Simulation summary

TaWCo6 intermetallic in P-6m2 (uniaxial [11-20] strain of +1.2%) was studied in DFT-PBE, where its theoretical band gap equals 0.00 eV.

Experiment gives unstrained Na4SnS4 (tetragonal, second modification) a band gap of 3.25 eV. the sodium tin sulfide Na4SnS4 in P-42_1c (+2% [110] uniaxial strain, lateral dimensions fixed) was studied in HSE06@PBE, where its theoretical band gap equals 3.03 eV.

Within DFT-HSE06, the titanium germanide TiGe in F-43m is found to have a theoretical band gap of 0.70 eV.

Within DFT-HSE06, In2MoO6 in P42/mnm is found to have a theoretical band gap of 2.23 eV.

In experiments on Li2CdSiS4 (orthorhombic, Pmn21), the band gap is 3.76 eV. Within DFT-PBE, Li2CdSiS4 in I-4 is found to have a theoretical band gap of 3.12 eV.

Within rev-vdW-DF2, the hafnium tin selenide HfSnSe4 in R-3m (at a pressure of 6 GPa) is found to have a theoretical band gap of 0.00 eV.

GaAl2Sb3 in P3m1 was studied in GW (G0W0@PBE), where its theoretical band gap equals 1.01 eV.

ordered Ga0.8Al0.2P0.8As0.2 in Imm2 ((001)-plane biaxial strain: -1.6%) was studied in DFT-r2SCAN, where its theoretical band gap equals 1.62 eV.